| formula | case | theory | remark | result |
|---|---|---|---|---|
| InGaZnO₄ in the amorphous phase | Ga atom (bonded to 4 O; 3.90 Å from the defect) at interstitial H (charge -1; as H on metal; nearest metals In at 1.9 Å, In at 2.0 Å, Zn at 3.3 Å, Zn at 3.3 Å and Ga at 3.3 Å) | LAK on r²SCAN geometries | such values missed their lab check; a learned potential made the glass; usually not the lowest form at this charge | quadrupole coupling C_Q of ⁷¹Ga 26.7 MHz |
| O interstitial in amorphous In₂O₃ | at a site where it rests at charge 0 as a peroxide ion, with O bonded to In at 2.24 Å, In at 2.37 Å, In at 2.47 Å, and O bonded to In at 2.28 Å, In at 2.29 Å, In at 2.31 Å | HSE06 | a learned potential made the glass; not checked against measurements, and a related check on crystals missed; the RPA puts such levels lower in energy; one site in one model | transition level below conduction band (0/-2) 0.41 eV |